[r2SCAN+rVV10 with HSE06 band edges] Ag3AsS3(11-20) grown on InP(100): valence offset (film less substrate) = 0.147 eV, conduction offset (film less substrate) = 0.542 eV
[r2SCAN+rVV10 with HSE06 band edges] Cu(100) contact to K2PtS2(001) (remark: this method failed a lab check: a barrier's change between two metals on one substrate): electron barrier = 1.83 eV, hole barrier = 0.572 eV
[r2SCAN+rVV10] P42/mnm IrO2(101) on R-3c LaAlO3(10-11), fit 3 (remark: this method failed a lab check: work of separation): work of separation = 1.74 J/m²
[r2SCAN+rVV10 with HSE06 band edges] Mo2C(010) contact to HfSe3(001) (remark: this method failed a lab check: a barrier's change between two metals on one substrate): electron barrier = 0.0296 eV, hole barrier = 0.797 eV
[r2SCAN with hybrid band edges] a-P0.6Al0.4O2.1/4H-SiC insulator-semiconductor interface (remark: a learned potential made the glass; this method failed a lab check: barrier for electrons): electron barrier = 3.11 eV
[r2SCAN+rVV10] Im-3m Na(110) on Im-3m Mo(110), fit 2: work of separation = 1.38 J/m², shortest distance across = 2.99 Å, contact potential = -1.77 eV
[r²SCAN] Y5Pb3(10-10) slab (P63/mcm): work function = 4.39 eV
[r²SCAN] Mo5As4 (I4/m): net moment = 0.00 μB per atom
[r2SCAN+D4] BiGeTe3 (P-31m): density = 6.40 g/cm³, energy above competing phases = -33 meV/atom
[HSE06+SOC] Zn0.375Cd0.625S0.0625Se0.9375/AlSb0.5As0.5 interface on ZnS0.25Te0.75(110): hole barrier from the first layer into the second = -0.994 eV, calculated first layer's gap = 1.66 eV, calculated second layer's gap = 1.56 eV
[r2SCAN+rVV10] Fm-3m K2Te(110) on P3221 SiO2(01-11), fit 3: shortest distance across = 2.45 Å
[r2SCAN+rVV10] AgInSe2(101) grown on Cu2O(110), fit 2: work of separation = 0.943 J/m², shortest distance across = 2.22 Å, interface dipole = 0.178 eV
[r2SCAN with HSE06 band edges] Al3Pd–a-HfO2 interface (remark: a learned potential made the glass; doubtful): hole barrier = 4.40 eV
[r2SCAN+rVV10] CoSn2(101) grown on cubic C(110), fit 3: shortest distance across = 2.02 Å
[r2SCAN+rVV10 with HSE06 band edges] Os(0001) contact to single-layer SnSe (remark: the sheet didn't stay whole; this method failed a lab check: a barrier's change between two contacts, against spectra): electron barrier = 0.646 eV, hole barrier = 0.899 eV
[r2SCAN+rVV10 with HSE06 band edges] PrH2(110) contact to Sb2Se3(101) (remark: this method failed a lab check: a barrier's change between two metals on one substrate; 4f levels left out): electron barrier = 0.112 eV, hole barrier = 1.23 eV
[r2SCAN+rVV10] Fm-3m Ag(111) on I4/m Ga2Te5(100), fit 3 (remark: this method failed a lab check: work of separation): work of separation = 0.900 J/m²
[r²SCAN] Ta2AlC MAX phase (P63/mmc): volume = 14.3 Å³ per atom
[r2SCAN+rVV10 with HSE06 band edges] hexagonal Si3N4(10-10) grown on K2O(111), fit 2: valence offset (film less substrate) = -1.40 eV, conduction offset (film less substrate) = 1.18 eV
[r2SCAN+rVV10 with HSE06 band edges] Pt(111) contact to BaGeO3(001) (remark: this method failed a lab check: a barrier's change between two metals on one substrate): electron barrier = 2.15 eV, hole barrier = 3.36 eV
[r2SCAN+rVV10] YCu5(10-10) grown on Ta2O5(100): shortest distance across = 2.17 Å, interface dipole = -1.20 eV
[r2SCAN+rVV10] PrMg2(110) grown on polar orthorhombic ZrO2(110) (remark: this method failed a lab check: work of separation): work of separation = 1.91 J/m²
[HSE06+SOC] Ga0.8125In0.1875P/In0.375Ga0.625As0.5625P0.4375 interface on GaAs(110): electron barrier from the first layer into the second = -0.281 eV, hole barrier from the first layer into the second = -0.302 eV, calculated first layer's gap = 1.91 eV, calculated second layer's gap = 1.33 eV
[r2SCAN with HSE06 band edges] La3Sb on amorphous ZrO2 (remark: a learned potential made the glass; doubtful): hole barrier = 4.39 eV